Calculations on Pa₂N₃F (No. 132) with r2SCAN yield a mean atomic volume of 13.6 Å³ per atom.
With r2SCAN, we obtain for the (101) Li₄Sr₂CaSi₂N₆ surface (No. 12) an E_surf of 1.13 J m-2.